Computed values

WSi₂C₃ (Imm2), under uniaxial strain of +0.75% in the [001] direction / GGA-PBEsol / N(E) within ~0.2 eV of EF 0.480 states/eV per atom / E_strained − E_unstrained 0.427 meV per atom / uniaxial tensile stress (negative in compression) 1.729 GPa
PtAg8 (I4/mmm) / LDA / N(E) within ~0.2 eV of EF 0.253 states/eV per atom